Calculated properties

formula  system  functional  remark  result
gaseous WCl5(py)  name: pentachloro(pyridine)tungsten  G0W0@ωB97X-D3(BJ)//ωB97X-D3(BJ)  not checked against measurements  binding energy of occupied level 13, counted from the highest, with levels of like energy grouped 13.4 eV; binding energy of occupied level 14, counted from the highest, with levels of like energy grouped 13.8 eV; binding energy of occupied level 15, counted from the highest, with levels of like energy grouped 14.0 eV; binding energy of occupied level 16, counted from the highest, with levels of like energy grouped 14.5 eV; binding energy of occupied level 17, counted from the highest, with levels of like energy grouped 15.1 eV; binding energy of occupied level 18, counted from the highest, with levels of like energy grouped 15.9 eV
gaseous RuCpMe(CO)  name: carbonyl(cyclopentadienyl)(methyl)ruthenium  G0W0@ωB97X-D3(BJ)//ωB97X-D3(BJ)  not checked against measurements  binding energy of occupied level 13, counted from the highest, with levels of like energy grouped 18.0 eV; binding energy of occupied level 14, counted from the highest, with levels of like energy grouped 18.2 eV; binding energy of occupied level 15, counted from the highest, with levels of like energy grouped 18.5 eV; binding energy of occupied level 16, counted from the highest, with levels of like energy grouped 21.1 eV; binding energy of occupied level 17, counted from the highest, with levels of like energy grouped 23.1 eV; binding energy of occupied level 18, counted from the highest, with levels of like energy grouped 27.4 eV
gaseous W(CO)5(NCMe)  name: (acetonitrile)pentacarbonyltungsten  G0W0@ωB97X-D3(BJ)//ωB97X-D3(BJ)  not checked against measurements  binding energy of occupied level 13, counted from the highest, with levels of like energy grouped 18.2 eV; binding energy of occupied level 14, counted from the highest, with levels of like energy grouped 18.3 eV; binding energy of occupied level 15, counted from the highest, with levels of like energy grouped 18.8 eV; binding energy of occupied level 16, counted from the highest, with levels of like energy grouped 25.9 eV; binding energy of occupied level 17, counted from the highest, with levels of like energy grouped 29.9 eV; binding energy of occupied level 18, counted from the highest, with levels of like energy grouped 33.1 eV
gaseous ZrCl3(O2CH)  name: trichloro(formato)zirconium  G0W0@ωB97X-D3(BJ)//ωB97X-D3(BJ)  not checked against measurements  binding energy of occupied level 13, counted from the highest, with levels of like energy grouped 18.4 eV; binding energy of occupied level 14, counted from the highest, with levels of like energy grouped 21.6 eV; binding energy of occupied level 15, counted from the highest, with levels of like energy grouped 24.6 eV; binding energy of occupied level 16, counted from the highest, with levels of like energy grouped 31.9 eV; binding energy of occupied level 17, counted from the highest, with levels of like energy grouped 34.8 eV; binding energy of occupied level 18, counted from the highest, with levels of like energy grouped 39.2 eV
gaseous RhOCl  name: chlorooxorhodium  G0W0@ωB97X-D3(BJ)//ωB97X-D3(BJ)  not checked against measurements  binding energy of occupied level 13, counted from the highest, with levels of like energy grouped 15.0 eV; binding energy of occupied level 14, counted from the highest, with levels of like energy grouped 15.5 eV; binding energy of occupied level 15, counted from the highest, with levels of like energy grouped 16.0 eV; binding energy of occupied level 16, counted from the highest, with levels of like energy grouped 24.5 eV; binding energy of occupied level 17, counted from the highest, with levels of like energy grouped 28.8 eV; binding energy of occupied level 18, counted from the highest, with levels of like energy grouped 30.4 eV
gaseous Zr(MeCp)(OMe)  name: methoxo(methylcyclopentadienyl)zirconium  G0W0@ωB97X-D3(BJ)//ωB97X-D3(BJ)  not checked against measurements  binding energy of occupied level 13, counted from the highest, with levels of like energy grouped 16.7 eV; binding energy of occupied level 14, counted from the highest, with levels of like energy grouped 17.6 eV; binding energy of occupied level 15, counted from the highest, with levels of like energy grouped 18.0 eV; binding energy of occupied level 16, counted from the highest, with levels of like energy grouped 21.3 eV; binding energy of occupied level 17, counted from the highest, with levels of like energy grouped 21.4 eV; binding energy of occupied level 18, counted from the highest, with levels of like energy grouped 22.3 eV
gaseous WCl5(SMe2)  name: pentachloro(dimethyl sulfide)tungsten  G0W0@ωB97X-D3(BJ)//ωB97X-D3(BJ)  not checked against measurements  binding energy of occupied level 13, counted from the highest, with levels of like energy grouped 14.2 eV; binding energy of occupied level 14, counted from the highest, with levels of like energy grouped 14.7 eV; binding energy of occupied level 15, counted from the highest, with levels of like energy grouped 15.4 eV; binding energy of occupied level 16, counted from the highest, with levels of like energy grouped 15.8 eV; binding energy of occupied level 17, counted from the highest, with levels of like energy grouped 16.5 eV; binding energy of occupied level 18, counted from the highest, with levels of like energy grouped 20.9 eV
gaseous VI3  name: vanadium triiodide  G0W0@ωB97X-D3(BJ)//ωB97X-D3(BJ)  not checked against measurements  binding energy of occupied level 13, counted from the highest, with levels of like energy grouped 12.1 eV; binding energy of occupied level 14, counted from the highest, with levels of like energy grouped 12.1 eV; binding energy of occupied level 15, counted from the highest, with levels of like energy grouped 21.1 eV; binding energy of occupied level 16, counted from the highest, with levels of like energy grouped 21.4 eV
gaseous Co(SiCl3)  name: (trichlorosilyl)cobalt  G0W0@ωB97X-D3(BJ)//ωB97X-D3(BJ)  not checked against measurements  binding energy of occupied level 13, counted from the highest, with levels of like energy grouped 13.1 eV; binding energy of occupied level 14, counted from the highest, with levels of like energy grouped 13.1 eV; binding energy of occupied level 15, counted from the highest, with levels of like energy grouped 13.8 eV; binding energy of occupied level 16, counted from the highest, with levels of like energy grouped 16.8 eV; binding energy of occupied level 17, counted from the highest, with levels of like energy grouped 24.5 eV; binding energy of occupied level 18, counted from the highest, with levels of like energy grouped 25.5 eV
gaseous Sn(OtBu)  name: (tert-butoxo)tin  G0W0@ωB97X-D3(BJ)//ωB97X-D3(BJ)  not checked against measurements  binding energy of occupied level 13, counted from the highest, with levels of like energy grouped 16.0 eV; binding energy of occupied level 14, counted from the highest, with levels of like energy grouped 18.3 eV; binding energy of occupied level 15, counted from the highest, with levels of like energy grouped 22.4 eV; binding energy of occupied level 16, counted from the highest, with levels of like energy grouped 24.6 eV; binding energy of occupied level 17, counted from the highest, with levels of like energy grouped 29.7 eV
gaseous Rh(EtCp)2  name: bis(ethylcyclopentadienyl)rhodium  G0W0@ωB97X-D3(BJ)//ωB97X-D3(BJ)  not checked against measurements  binding energy of occupied level 13, counted from the highest, with levels of like energy grouped 12.4 eV; binding energy of occupied level 14, counted from the highest, with levels of like energy grouped 13.0 eV; binding energy of occupied level 15, counted from the highest, with levels of like energy grouped 13.0 eV; binding energy of occupied level 16, counted from the highest, with levels of like energy grouped 13.5 eV; binding energy of occupied level 17, counted from the highest, with levels of like energy grouped 13.6 eV; binding energy of occupied level 18, counted from the highest, with levels of like energy grouped 13.8 eV
gaseous Ru(C6H6)2  name: bis(benzene)ruthenium  G0W0@ωB97X-D3(BJ)//ωB97X-D3(BJ)  not checked against measurements  binding energy of occupied level 13, counted from the highest, with levels of like energy grouped 14.5 eV; binding energy of occupied level 14, counted from the highest, with levels of like energy grouped 15.2 eV; binding energy of occupied level 15, counted from the highest, with levels of like energy grouped 15.2 eV; binding energy of occupied level 16, counted from the highest, with levels of like energy grouped 15.6 eV; binding energy of occupied level 17, counted from the highest, with levels of like energy grouped 16.2 eV; binding energy of occupied level 18, counted from the highest, with levels of like energy grouped 16.6 eV
gaseous Ir(CO)(PMe3)  name: carbonyl(trimethylphosphine)iridium  G0W0@ωB97X-D3(BJ)//ωB97X-D3(BJ)  not checked against measurements  binding energy of occupied level 13, counted from the highest, with levels of like energy grouped 15.4 eV; binding energy of occupied level 14, counted from the highest, with levels of like energy grouped 15.9 eV; binding energy of occupied level 15, counted from the highest, with levels of like energy grouped 18.0 eV; binding energy of occupied level 16, counted from the highest, with levels of like energy grouped 18.5 eV; binding energy of occupied level 17, counted from the highest, with levels of like energy grouped 23.0 eV; binding energy of occupied level 18, counted from the highest, with levels of like energy grouped 24.9 eV
gaseous FeCpEt(CO)2  name: dicarbonyl(cyclopentadienyl)(ethyl)iron  G0W0@ωB97X-D3(BJ)//ωB97X-D3(BJ)  not checked against measurements  binding energy of occupied level 13, counted from the highest, with levels of like energy grouped 14.6 eV; binding energy of occupied level 14, counted from the highest, with levels of like energy grouped 14.7 eV; binding energy of occupied level 15, counted from the highest, with levels of like energy grouped 15.4 eV; binding energy of occupied level 16, counted from the highest, with levels of like energy grouped 15.7 eV; binding energy of occupied level 17, counted from the highest, with levels of like energy grouped 18.0 eV; binding energy of occupied level 18, counted from the highest, with levels of like energy grouped 18.4 eV
gaseous Rh(thd)(CO)  name: carbonyl(2,2,6,6-tetramethyl-3,5-heptanedionato)rhodium  G0W0@ωB97X-D3(BJ)//ωB97X-D3(BJ)  not checked against measurements  binding energy of occupied level 13, counted from the highest, with levels of like energy grouped 13.7 eV; binding energy of occupied level 14, counted from the highest, with levels of like energy grouped 14.2 eV; binding energy of occupied level 15, counted from the highest, with levels of like energy grouped 14.5 eV; binding energy of occupied level 16, counted from the highest, with levels of like energy grouped 15.0 eV; binding energy of occupied level 17, counted from the highest, with levels of like energy grouped 15.2 eV; binding energy of occupied level 18, counted from the highest, with levels of like energy grouped 15.2 eV
gaseous ZrF4(OMe2)  name: (dimethyl ether)tetrafluorozirconium  G0W0@ωB97X-D3(BJ)//ωB97X-D3(BJ)  not checked against measurements  binding energy of occupied level 13, counted from the highest, with levels of like energy grouped 24.8 eV; binding energy of occupied level 14, counted from the highest, with levels of like energy grouped 34.1 eV; binding energy of occupied level 15, counted from the highest, with levels of like energy grouped 34.8 eV; binding energy of occupied level 16, counted from the highest, with levels of like energy grouped 35.8 eV; binding energy of occupied level 17, counted from the highest, with levels of like energy grouped 39.9 eV
gaseous C6H5I  name: iodobenzene  G0W0@ωB97X-D3(BJ)//ωB97X-D3(BJ)  -  binding energy of occupied level 13, counted from the highest, with levels of like energy grouped 19.4 eV
gaseous Ni(MeCp)(allyl)  name: (allyl)(methylcyclopentadienyl)nickel  G0W0@ωB97X-D3(BJ)//ωB97X-D3(BJ)  not checked against measurements  binding energy of occupied level 13, counted from the highest, with levels of like energy grouped 13.7 eV; binding energy of occupied level 14, counted from the highest, with levels of like energy grouped 14.5 eV; binding energy of occupied level 15, counted from the highest, with levels of like energy grouped 14.5 eV; binding energy of occupied level 16, counted from the highest, with levels of like energy grouped 16.2 eV; binding energy of occupied level 17, counted from the highest, with levels of like energy grouped 16.6 eV; binding energy of occupied level 18, counted from the highest, with levels of like energy grouped 17.4 eV
gaseous YCl2(OEt)  name: dichloro(ethoxo)yttrium  G0W0@ωB97X-D3(BJ)//ωB97X-D3(BJ)  not checked against measurements  binding energy of occupied level 13, counted from the highest, with levels of like energy grouped 29.8 eV; binding energy of occupied level 14, counted from the highest, with levels of like energy grouped 33.5 eV; binding energy of occupied level 15, counted from the highest, with levels of like energy grouped 33.9 eV
gaseous Rh(allyl)  name: (allyl)rhodium  G0W0@ωB97X-D3(BJ)//ωB97X-D3(BJ)  not checked against measurements  binding energy of occupied level 13, counted from the highest, with levels of like energy grouped 24.8 eV
gaseous W(vtms)(CO)4  name: tetracarbonyl(vinyltrimethylsilane)tungsten  G0W0@ωB97X-D3(BJ)//ωB97X-D3(BJ)  not checked against measurements  binding energy of occupied level 13, counted from the highest, with levels of like energy grouped 14.9 eV; binding energy of occupied level 14, counted from the highest, with levels of like energy grouped 15.0 eV; binding energy of occupied level 15, counted from the highest, with levels of like energy grouped 15.1 eV; binding energy of occupied level 16, counted from the highest, with levels of like energy grouped 15.2 eV; binding energy of occupied level 17, counted from the highest, with levels of like energy grouped 15.4 eV; binding energy of occupied level 18, counted from the highest, with levels of like energy grouped 15.6 eV
gaseous MoCl(PMe3)  name: chloro(trimethylphosphine)molybdenum  G0W0@ωB97X-D3(BJ)//ωB97X-D3(BJ)  not checked against measurements  binding energy of occupied level 13, counted from the highest, with levels of like energy grouped 15.7 eV; binding energy of occupied level 14, counted from the highest, with levels of like energy grouped 16.1 eV; binding energy of occupied level 15, counted from the highest, with levels of like energy grouped 18.6 eV; binding energy of occupied level 16, counted from the highest, with levels of like energy grouped 22.4 eV; binding energy of occupied level 17, counted from the highest, with levels of like energy grouped 23.2 eV; binding energy of occupied level 18, counted from the highest, with levels of like energy grouped 25.1 eV
gaseous SnH2(tBu)  name: (tert-butyl)dihydridotin  G0W0@ωB97X-D3(BJ)//ωB97X-D3(BJ)  not checked against measurements  binding energy of occupied level 13, counted from the highest, with levels of like energy grouped 18.2 eV; binding energy of occupied level 14, counted from the highest, with levels of like energy grouped 22.4 eV; binding energy of occupied level 15, counted from the highest, with levels of like energy grouped 25.3 eV
gaseous CoCl(CO)2  name: dicarbonylchlorocobalt  G0W0@ωB97X-D3(BJ)//ωB97X-D3(BJ)  not checked against measurements  binding energy of occupied level 13, counted from the highest, with levels of like energy grouped 12.2 eV; binding energy of occupied level 14, counted from the highest, with levels of like energy grouped 15.8 eV; binding energy of occupied level 15, counted from the highest, with levels of like energy grouped 16.2 eV; binding energy of occupied level 16, counted from the highest, with levels of like energy grouped 17.2 eV; binding energy of occupied level 17, counted from the highest, with levels of like energy grouped 17.3 eV; binding energy of occupied level 18, counted from the highest, with levels of like energy grouped 20.2 eV